At the r2SCAN+rVV10 level, FrLaS2 (P63/mmc) shows a valence-band hole effective mass within the ab plane of 3.3 m₀ and a c-axis hole effective mass of 2.2 m₀.
At the r2SCAN+U level, monoclinic lithium iron(III) phosphate (Li3Fe2(PO4)3) (P21/c) shows a m_h at 4° to [100] of 3.4 m₀, an effective hole mass along a direction tilted 4° from the normal to the a–b plane of 4.8 m₀ and a b-axis hole mass m_h,b of 32 m₀.
According to r²SCAN, orthorhombic Cu2TlO2 (Imma) has a hole effective mass along a of 2.1 m₀, a b-axis hole mass m_h,b of 2.8 m₀ and a c-axis hole effective mass of 4.8 m₀.
According to r²SCAN, K2LiAlH6 (R-3m) has a valence-band hole effective mass within the ab plane of 0.88 m₀ and a c-axis hole effective mass of 0.70 m₀.
At the r2SCAN+rVV10 level, rhombohedral Bi2Pb3Se2S4 (R-3m) shows a valence-band hole effective mass within the ab plane of 0.25 m₀ and a c-axis hole effective mass of 0.41 m₀.
At the r²SCAN level, tetragonal LuCm(PO4)2 (I-4m2) shows a valence-band hole effective mass within the ab plane of 22 m₀ and a c-axis hole effective mass of 4.2 m₀.
At the r²SCAN level, hexagonal CsPuO5C (P63/mmc) shows a valence-band hole effective mass within the ab plane of 29 m₀.
According to r2SCAN+rVV10, K2NiVSe4 (Fddd) has a hole effective mass along a of 2.1 m₀ and a b-axis hole mass m_h,b of 8.6 m₀.
According to r²SCAN, NaBeAs (P63/mmc) has a valence-band hole effective mass within the ab plane of 0.35 m₀ and a c-axis hole effective mass of 6.2 m₀.
According to r2SCAN+U, triclinic Mn2FrO4 (P-1) has an effective hole mass along a direction 17 degrees from the crystallographic b axis of 1.3 m₀, a hole effective mass at 18° from the normal to the bc plane of 2.4 m₀ and an effective hole mass along a direction tilted 3° from the normal to the a–b plane of 48 m₀.
According to r²SCAN, monoclinic In4K14O13 (P21/c) has a c-axis hole effective mass of 14 m₀ and a m_h* normal to the bc plane of 21 m₀.
At the r2SCAN+U+rVV10 level, K2AgVCl6 (I4/m) shows a valence-band hole effective mass within the ab plane of 6.9 m₀ and a c-axis hole effective mass of 4.3 m₀.
According to r2SCAN+rVV10, monoclinic PaMg2Na3Te6 (C2/m) has a b-axis hole mass m_h,b of 0.57 m₀, a m_h at 9° to [100] of 0.81 m₀ and an effective hole mass along a direction tilted 9° from the normal to the a–b plane of 2.7 m₀.
At the r²SCAN level, rhombohedral ordered Cs0.5Rb0.5GaH4 (R-3m) shows a valence-band hole effective mass within the ab plane of 3.3 m₀ and a c-axis hole effective mass of 3.5 m₀.
According to r²SCAN, K3Co(CN)6 (P21/c) has a b-axis hole mass m_h,b of 9.0 m₀, an effective hole mass along a direction tilted 7° from the c axis of 13 m₀ and a hole effective mass at 7° from the normal to the bc plane of 40 m₀.
At the r2SCAN+rVV10 level, PuBr2F (P63/mmc) shows a valence-band hole effective mass within the ab plane of 14 m₀.
At the r2SCAN+rVV10 level, monoclinic AuTlCl3 (C2/m) shows a m_h* at 21° from [10−1] of 0.57 m₀, a b-axis hole mass m_h,b of 2.2 m₀ and a m_h* at 7° from [101] of 3.2 m₀.
According to r2SCAN+rVV10, monoclinic HgAg2SiTe3Se (Cm) has a b-axis hole mass m_h,b of 0.15 m₀, an effective hole mass along a direction tilted 8° from the normal to the a–b plane of 0.51 m₀ and a m_h at 8° to [100] of 2.8 m₀.
According to r2SCAN+rVV10, RbPbTmBr6 (P312) has a valence-band hole effective mass within the ab plane of 6.3 m₀ and a c-axis hole effective mass of 6.7 m₀.
At the r2SCAN+rVV10 level, rhombohedral ordered Sr0.5Ca0.5InBr3 (R3) shows a valence-band hole effective mass within the ab plane of 4.0 m₀ and a c-axis hole effective mass of 5.1 m₀.
At the r2SCAN+rVV10 level, trigonal CoSeCl (P3m1) shows a valence-band hole effective mass within the ab plane of 2.8 m₀ and a c-axis hole effective mass of 4.2 m₀.
At the r2SCAN+U level, graftonite-type trimanganese bis(orthophosphate) shows a c-axis hole effective mass of 1.2 m₀ and a m_h* normal to the bc plane of 13 m₀.
At the r2SCAN+U level, MnZrTaO6 (P42nm) shows a valence-band hole effective mass within the ab plane of 3.8 m₀ and a c-axis hole effective mass of 10 m₀.
At the r2SCAN+rVV10 level, orthorhombic InCuBi2Se5 (Cmc21) shows a hole effective mass along a of 0.28 m₀ and a c-axis hole effective mass of 1.3 m₀.